Computed values

formula; space group; case; functional; remark; result
scandium zinc aluminum oxide ScZnAlO4; R3m, #160; -; PBEsol; -; volume 11 Å³/atom
zinc-blende SiGe; F-43m; Sb substituting for Si, 1 in 16; PET-MAD-S 1.6 (machine-learned potential); -; substitution energy 0.7 eV
hafnium zirconium nitride HfZrN2; P-6m2, #187; (11-20)-oriented surface, 6.3 Å film; PBE; -; work function 3.8 eV
tungsten aluminum nitride W2AlN; P63/mmc, #194; neutral W monovacancy (V_W), 32-atom cell, from the pure elements; PBEsol; -; formation energy 0.2 eV
zirconium titanium nitride Zr2Ti3N5; R-3m, #166; Ta-on-Zr substitution (Ta_Zr), 1 in 8; r2SCAN; -; substitution energy 1.6 eV
Hf2SiSn(010) slab; P21/m, #11; 3.9 Å film; PBEsol; -; density of states within about 0.2 eV of the Fermi level 0.884 states/eV per atom
indium gallium aluminum oxide InGaAl2O6; R3, #146; neutral interstitial Ga (Ga_i), 40-atom cell, from the pure elements; PBE+D3(BJ); doubtful: it includes the strain energy of another functional's geometry; formation energy 6.7 eV
Cd6S5Se; P3m1; -; HSE06; -; "calculated widest gap near the Fermi level 1.798 eV; calculated gap between filled and empty levels 1.798 eV"
Mg6Se2STe3; P-62m, #189; -; HSE06+D3(BJ); -; calculated band gap 1.9 eV
W2Se3Te; C2/m, #12; -; rev-vdW-DF2; -; formation energy -0.4 eV/atom
o-silicon phosphide; -; atomically thin sheet, 1 layer; HSE06@PBE; -; electron affinity 3.6 eV
cesium silver oxide CsAgO; I4/mmm, #139; neutral Cs antisite on the Ag site (Cs_Ag), 36-atom cell, from the pure elements; r2SCAN; -; formation energy -0.3 eV
ScInN2; P4/mmm; -; PBEsol; doubtful: it includes the strain energy of another functional's geometry; energy of mixing from ScN and InN in the Fm-3m structure 76.12 meV/atom
strontium copper oxide SrCu2O2; I41/amd, #141; N-on-O substitution (N_O), 25% N; PBE; doubtful: the moment doesn't fit the electron count, so bands are partly filled on this k-mesh; "net spin moment of the cell 0.875 μB; largest spin moment on one atom 0.211 μB"
titanium platinum silicide TiPtSi; F-43m, #216; Mn-on-Ti substitution (Mn_Ti), 12.5% Mn; PBE; -; "calculated widest gap near the Fermi level 0.258 eV; calculated gap between filled and empty levels 0.000 eV"
wurtzite aluminum arsenide; P63mc, #186; neutral interstitial H (H_i), 36-atom cell; PBE; -; largest shift of a host atom 0.516 Å